First-principles data

We ran r2SCAN on Ru2Ir2B (space group P6_3/mmc) and found that its magnetic moment per atom is 0.00 μB per atom.
When ZrIrGe (space group Pnma) is calculated with r2SCAN, the magnetic moment per atom is 0.00 μB per atom.
We ran r2SCAN on NaZr4Se5 (space group R3m) and found that its magnetic moment per atom is 0.03 μB per atom.
We ran r2SCAN on BaLa2BeO5 (space group I4/mcm) and found that its magnetic moment per atom is 0.00 μB per atom.
We ran r2SCAN on Ti3SnN2 (space group P6_3/mmc) and found that its magnetic moment per atom is 0.00 μB per atom.
We ran r2SCAN on AlSi3C4 (space group P-43m) and found that its magnetic moment per atom is 0.00 μB per atom.
We ran r2SCAN on TbRhPb (space group P-62m) (remark: 4f moments left out) and found that its magnetic moment per atom is 0.00 μB per atom.
We ran r2SCAN+rVV10 on TlCdAsS3 (space group C2/m) and found that its magnetic moment per atom is 0.00 μB per atom.
When ErVO4 (space group I4_1/amd) is calculated with r2SCAN (remark: 4f moments left out), the magnetic moment per atom is 0.00 μB per atom.
We ran r2SCAN+rVV10 on KCaPO4 (space group P3m1) and found that its magnetic moment per atom is 0.00 μB per atom.
We ran r2SCAN+rVV10 on MgHf2 (space group P-3m1) and found that its magnetic moment per atom is 0.00 μB per atom.
When Li2BaO2 (space group Pnma) is calculated with r2SCAN, the magnetic moment per atom is 0.00 μB per atom.
When FeCo2Sn2S2 (space group C2/m) is calculated with PBEsol, the magnetic moment per atom is 0.00 μB per atom.
When BaRh2P2 (space group I4/mmm) is calculated with r2SCAN, the magnetic moment per atom is 0.00 μB per atom.
We ran PBE on Th3Sb (space group Pm-3m) and found that its magnetic moment per atom is 0.00 μB per atom.
We ran r2SCAN+rVV10 on LiTl2InCl6 (space group I4/m) and found that its magnetic moment per atom is 0.00 μB per atom.
When tetragonal BiOCl (space group P4/nmm) is calculated with optB86b-vdW, the magnetic moment per atom is 0.00 μB per atom.
We ran r2SCAN on LaMg3Ru2 (space group P6/mmm) and found that its magnetic moment per atom is 0.24 μB per atom.
We ran r2SCAN on LiMgTa4O12 (space group Pmmm) and found that its magnetic moment per atom is 0.00 μB per atom.
We ran r2SCAN on CsGdO2 (space group R3m) and found that its magnetic moment per atom is 0.00 μB per atom.
We ran LDA on Ba5Cd4Zn6O15 (space group C2/m) and found that its magnetic moment per atom is 0.00 μB per atom.
We ran r2SCAN+D4 on GeTe (space group Pnma) and found that its magnetic moment per atom is 0.00 μB per atom.
When Zr5Al2Si (space group Cmcm) is calculated with r2SCAN, the magnetic moment per atom is 0.00 μB per atom.
We ran r2SCAN+rVV10 on cotunnite (PbCl2) (space group Pnma) and found that its magnetic moment per atom is 0.00 μB per atom.
When LaBO3 (space group R-3c) is calculated with r2SCAN+rVV10, the magnetic moment per atom is 0.00 μB per atom.
We ran r2SCAN+rVV10 on CaSn(BO3)2 (space group R-3) and found that its magnetic moment per atom is 0.00 μB per atom.
When YRh3C (space group Pm-3m) is calculated with PBE, the magnetic moment per atom is 0.00 μB per atom.
When Zr2BBr2 (space group R-3m) is calculated with r2SCAN+D4, the magnetic moment per atom is 0.00 μB per atom.
When 2H delafossite YCuO2 is calculated with r2SCAN+rVV10, the magnetic moment per atom is 0.00 μB per atom.
We ran r2SCAN on K2PaF7 (space group C2/c) and found that its magnetic moment per atom is 0.00 μB per atom.
When Sr2Ca9O11 (space group C2/m) is calculated with r2SCAN, the magnetic moment per atom is 0.00 μB per atom.
When LiMg2Si (space group Fm-3m) is calculated with PBE, the magnetic moment per atom is 0.00 μB per atom.